DFT results

| Crystal | Space group | Case | Method | Computed band gap [eV] |
|---|---|---|---|---|
| Sc2TaCo | Imm2, no. 44 | (010) in-plane biaxial strain of +2% | HSE06 | 0.00 |